| Compound | Symmetry | System | Functional | Result |
|---|---|---|---|---|
| Ba2CeTi3H3O6 | P63/mmc | - | DFT (r2SCAN) | density 5.68 g/cm³; energy above competing phases 51 meV/atom; cohesive energy 5.53 eV/atom; states at Fermi level 0.27 per eV per atom |
| BSc$_2$ | P4$_2$/mnm | - | DFT (r2SCAN) | density 2.85 g/cm³; energy above competing phases 285 meV/atom; cohesive energy 4.91 eV/atom; states at Fermi level 0.65 per eV per atom |
| BS$_3$SeV | P-1 | - | r2SCAN+rVV10 | density 3.56 g/cm³; energy above competing phases 20 meV/atom; cohesive energy 4.56 eV/atom; states at Fermi level 0.27 per eV per atom |
| Ti2CoPd5 | I4/mmm | - | DFT (r2SCAN) | density 9.95 g/cm³; energy above competing phases 59 meV/atom; cohesive energy 4.85 eV/atom; states at Fermi level 0.39 per eV per atom |
| Mn$_3$SiTh$_2$ | R-3m | - | DFT (r2SCAN) | density 9.24 g/cm³; energy above competing phases 104 meV/atom; cohesive energy 4.57 eV/atom; states at Fermi level 0.87 per eV per atom |
| NbPd$_2$Se$_5$Y | C2 | - | r2SCAN+rVV10 | density 6.48 g/cm³; energy above competing phases 85 meV/atom; cohesive energy 4.73 eV/atom; states at Fermi level 0.30 per eV per atom |
| FeCo2Cu | P4/nmm | - | DFT (r2SCAN) | density 8.71 g/cm³; energy above competing phases 80 meV/atom; cohesive energy 4.53 eV/atom; states at Fermi level 0.55 per eV per atom |
| GaN$_5$SiTi$_2$ | P-3m1 | - | DFT (r2SCAN) | density 3.81 g/cm³; energy above competing phases 91 meV/atom; cohesive energy 5.81 eV/atom; states at Fermi level 0.18 per eV per atom |
| BGaN$_2$ | P2$_1$ | - | DFT (r2SCAN) | density 4.83 g/cm³; energy above competing phases 254 meV/atom; cohesive energy 5.41 eV/atom |
| Cu$_3$GeO$_5$ | P2/c | - | DFT (r2SCAN) | density 5.57 g/cm³; energy above competing phases 81 meV/atom; cohesive energy 4.35 eV/atom |
| Cs12Pb12B12Se37 | P1 | - | r2SCAN+rVV10 | density 5.15 g/cm³; energy above competing phases 36 meV/atom; cohesive energy 3.75 eV/atom |
| CrGe$_2$Zr | C2/c | spin-unpolarized | DFT (r2SCAN) | density 7.24 g/cm³; cohesive energy 4.53 eV/atom; states at Fermi level 0.727 per eV per atom |
| In$_3$O$_3$Y | Cmc2$_1$ | - | DFT (r2SCAN) | density 6.17 g/cm³; energy above competing phases 49 meV/atom; cohesive energy 4.83 eV/atom; states at Fermi level 0.11 per eV per atom |
| RhSbSi | P4/nmm | - | r2SCAN+rVV10 | density 7.97 g/cm³; energy above competing phases 250 meV/atom; cohesive energy 4.81 eV/atom; states at Fermi level 0.45 per eV per atom |
| MgRu$_5$ | Cmcm | - | DFT (r2SCAN) | density 10.09 g/cm³; energy above competing phases 86 meV/atom; cohesive energy 5.48 eV/atom; states at Fermi level 0.72 per eV per atom |
| CoNiTe$_3$ | Imma | - | r2SCAN+rVV10 | density 7.58 g/cm³; energy above competing phases 11 meV/atom; cohesive energy 3.69 eV/atom; states at Fermi level 0.40 per eV per atom |
| Ag$_3$As$_5$Ru$_2$ | Cmc2$_1$ | - | r2SCAN+rVV10 | density 8.65 g/cm³; energy above competing phases 76 meV/atom; cohesive energy 4.02 eV/atom; states at Fermi level 0.15 per eV per atom |
| CaAlIO6 | P312 | - | DFT (r2SCAN) | density 4.39 g/cm³; energy above competing phases -62 meV/atom; cohesive energy 4.62 eV/atom |
| O$_2$Sn$_3$ | P2$_1$ | - | r2SCAN+rVV10 | density 6.10 g/cm³; energy above competing phases 36 meV/atom; cohesive energy 4.35 eV/atom; states at Fermi level 0.01 per eV per atom |
| AlIrNbTe$_5$ | P6$_3$mc | - | r2SCAN+rVV10 | density 7.15 g/cm³; energy above competing phases 118 meV/atom; cohesive energy 4.22 eV/atom; states at Fermi level 0.38 per eV per atom |
| V3NiSb5 | Fmmm | - | r2SCAN+rVV10 | density 7.68 g/cm³; energy above competing phases 93 meV/atom; cohesive energy 3.91 eV/atom; states at Fermi level 0.29 per eV per atom |
| Co2Ni4B | P4/mbm | - | DFT (r2SCAN) | density 8.71 g/cm³; energy above competing phases 67 meV/atom; cohesive energy 4.97 eV/atom; states at Fermi level 0.64 per eV per atom |
| Cu$_3$O$_3$Sr | C2/m | - | DFT (r2SCAN) | density 6.01 g/cm³; energy above competing phases 39 meV/atom; cohesive energy 4.43 eV/atom; states at Fermi level 0.09 per eV per atom |
| BTa$_3$ | R-3c | - | DFT (r2SCAN) | density 14.50 g/cm³; energy above competing phases 325 meV/atom; cohesive energy 7.66 eV/atom; states at Fermi level 0.82 per eV per atom |